DFT results

- Ruddlesden-Popper SnBa₂O₄ in I4/mmm, No. 139, -2.4% equibiaxial strain in (001): CHGNet 0.3.0+D3(BJ) (machine-learned potential) (remark: without LO-TO splitting) top optical phonon 634 cm⁻¹